Calculated properties

- zircon (ZrSiO4), (H_i + Al_Si) complex, charge +1, spin 1/2, about C1 symmetry, nucleus: O with 1 Si at 1.64 Å and 2 Zr at 2.19 to 2.32 Å, 2.79 Å from the atom with the most spin: r2SCAN on HSE06 geometries ¹⁷O quadrupole coupling constant -2.12 MHz, N↑ − N↓ in the atom's Voronoi cell 0.033 electrons
- alpha-aluminum oxide, Ta_i center, charge -1, spin 1, about C1 symmetry, nucleus: O with 4 Al at 1.78 to 1.90 Å, part of the defect, 2.94 Å from the atom with the most spin: r2SCAN on HSE06 geometries (remark: this charge is never the stable one; the ground state is unsure) ¹⁷O quadrupole coupling constant -2.00 MHz, N↑ − N↓ in the atom's Voronoi cell 0.052 electrons
- hafnium silicate (HfSiO4) [No. 141], Sb_Hf center, charge -2, spin 1/2, about D2d symmetry, nucleus: O with 1 Si at 1.61 Å, 1 Hf at 2.13 Å and 1 Sb at 2.25 Å, 2.25 Å from the atom with the most spin, mean of 4 alike: r2SCAN on HSE06 geometries (remark: this charge is never the stable one) ¹⁷O quadrupole coupling constant -2.86 MHz, N↑ − N↓ in the atom's Voronoi cell 0.018 electrons
- monoclinic hafnia, (Si_Hf + F_O) complex, charge 0, spin 1/2, on the O site with 3 Hf at a mean 2.08 Å, about C1 symmetry, nucleus: O with 3 Hf at 2.08 to 2.18 Å, 2.44 Å from the atom with the most spin: r2SCAN on HSE06 geometries ¹⁷O quadrupole coupling constant 0.52 MHz, N↑ − N↓ in the atom's Voronoi cell 0.059 electrons
- HZO (HfZrO4) [No. 7], (Si_Hf + F_O) complex, polar orthorhombic phase, Hf and Zr in alternate (001) planes, charge 0, spin 1/2, on the O site with 2 Hf and 1 Zr at a mean 2.11 Å, about C1 symmetry, nucleus: O with 1 Si at 1.70 Å and 2 Zr at 2.11 to 2.26 Å, 1.7 Å from the atom with the most spin: r2SCAN on HSE06 geometries (remark: this charge is never the stable one) ¹⁷O quadrupole coupling constant -3.05 MHz, N↑ − N↓ in the atom's Voronoi cell 0.037 electrons
- baddeleyite (zirconium dioxide), (Mg_Zr + F_O) complex, charge 0, spin 1/2, on the O site with 3 Zr at a mean 2.09 Å, about C1 symmetry, nucleus: O with 3 Zr at 2.03 to 2.18 Å, 2.91 Å from the atom with the most spin: r2SCAN on HSE06 geometries (remark: this charge is never the stable one) ¹⁷O quadrupole coupling constant -1.00 MHz, N↑ − N↓ in the atom's Voronoi cell 0.035 electrons
- wurtzite ZnO [P63mc], Ag on Zn's site next to a vacancy of Zn, charge +1, spin 1, about C1 symmetry, nucleus: O with 3 Zn at 1.97 to 1.99 Å and 1 Ag at 2.25 Å, 6.25 Å from the atom with the most spin: r2SCAN on HSE06 geometries (remark: the ground state is unsure) ¹⁷O quadrupole coupling constant -3.10 MHz, N↑ − N↓ in the atom's Voronoi cell 0.015 electrons
- antiferrodistortive STO, Co_Ti center, charge -1, spin 2, about C1 symmetry, nucleus: O with 1 Ti at 1.87 Å, 1 Co at 2.01 Å and 4 Sr at 2.68 to 2.80 Å, 2.01 Å from the atom with the most spin, mean of 4 alike: r2SCAN on HSE06 geometries (remark: the ground state is unsure; some of the distortion may be the host's own) ¹⁷O quadrupole coupling constant -1.65 MHz, N↑ − N↓ in the atom's Voronoi cell 0.090 electrons
- A-lanthana, Fe_La center, charge +3, spin 2, about C1 symmetry, nucleus: O with 1 Fe at 1.71 Å and 3 La at 2.47 to 2.50 Å, 1.71 Å from the atom with the most spin: r2SCAN on HSE06 geometries (remark: this charge is never the stable one; a lower, rearranged state exists) ¹⁷O quadrupole coupling constant -7.99 MHz, N↑ − N↓ in the atom's Voronoi cell 0.079 electrons
- monoclinic gallium(III) oxide, (Li_i + C_O) complex, charge 0, spin 1/2, on the O site with 4 Ga at a mean 2.01 Å, about C1 symmetry, nucleus: O with 4 Ga at 1.87 to 2.12 Å, 3.09 Å from the atom with the most spin: r2SCAN on HSE06 geometries (remark: this charge is never the stable one) ¹⁷O quadrupole coupling constant -2.30 MHz, N↑ − N↓ in the atom's Voronoi cell 0.042 electrons
- MgO [Fm-3m], F on O's site next to F on O's site, charge +1, spin 1/2, about D2h symmetry, nucleus: O with 6 Mg at 2.02 to 2.14 Å, 2.02 Å from the atom with the most spin, mean of 4 alike: PBEsol on HSE06 geometries (remark: this charge is never the stable one; the sign means little, as η is near 1) ¹⁷O quadrupole coupling constant -0.27 MHz
- alpha-quartz silica, Os_Si center, charge -1, spin 3/2, about C2 symmetry, nucleus: O with 1 Si at 1.60 Å and 1 Os at 1.94 Å, 1.94 Å from the atom with the most spin, mean of 2 alike: r2SCAN on HSE06 geometries (remark: the sign means little, as η is near 1) ¹⁷O quadrupole coupling constant -3.74 MHz
- rutile titanium dioxide [No. 136], (Mg_Ti + Mg_Ti) complex, charge -1, spin 1/2, about C1 symmetry, nucleus: O with 3 Ti at 1.90 to 2.01 Å, 2.53 Å from the atom with the most spin: r2SCAN on HSE06 geometries (remark: this charge is never the stable one; the sign means little, as η is near 1) ¹⁷O quadrupole coupling constant 1.51 MHz
- bixbyite yttria, Ni_Y center, charge -1, spin 1, on the Y site with 6 O at a mean 2.28 Å, about S6 symmetry, nucleus: O with 3 Y at 2.22 to 2.29 Å and 1 Ni at 2.24 Å, 2.24 Å from the atom with the most spin, mean of 6 alike: r2SCAN on HSE06 geometries ¹⁷O quadrupole coupling constant -2.59 MHz, N↑ − N↓ in the atom's Voronoi cell 0.044 electrons